Simulation summary

r2SCAN predicts that a Ga atom (with a share of the trapped electrons; neighbours O at 1.92, 1.94 and 1.97 Å; nearest metal Ga at 2.87 Å; 1.43 Å from the defect) at an O vacancy (charge 0; the missing O was bonded to 4 Ga; nearest metals Ga at 1.4 Å, Ga at 2.0 Å, Ga at 2.1 Å, Ga at 2.2 Å and Ga at 3.4 Å) in amorphous form of Ga2O3 (remark: a learned potential made the glass) has an additional s electron count in the atom's sphere compared with its defect-free value of 0.17.
r2SCAN+rVV10 gives polar orthorhombic (Pca21) HfO2 with Ti on 6.25% of the cation sites (clamped to the polar phase's (111) plane at -3% biaxial strain, in its own lowest orientation, one quasi-random Hf30Ti2O64 cell) a mean atomic charge of Ti from Bader analysis of 2.36 e, a mean atomic charge of Hf from Bader analysis of 2.72 e and a mean atomic charge of O from Bader analysis of -1.35 e.